{"compound": "CuInSiS4", "space_group": "#82", "system": "(110)-oriented surface", "method": "r2SCAN+rVV10", "adsorption energy (E_ad) of an intact H2 molecule with the exchange-correlation functional employed [eV]": -0.11}